Simulation summary

Within r²SCAN, P substituting for B in AlB2-type VB2 (P6/mmm) (1 in 16) is found to have a near-Fermi-level density of states (DOS, window half-width ≈ 0.4 eV) of 0.430 states/eV per atom.

BaAu₅ (P6/mmm, #191) was studied in PBE, where its near-Fermi-level density of states (DOS, window half-width ≈ 0.4 eV) equals 0.394 states/eV per atom.